DFT results

When the antiphase domain boundary on (110) in zinc monoselenide (ZnSe) (F-43m) (after sliding sideways from the ideal structure, under 3% compressive strain along the plane's normal, counting the work against that constant stress, repeated every 30 Å) is calculated with TASK on r2SCAN geometries (remark: not checked against measurements), the calculated band gap narrowing is 1.572 eV, the valence band edge relative to the perfect crystal's is 0.739 eV and the conduction band edge relative to the perfect crystal's is -0.833 eV.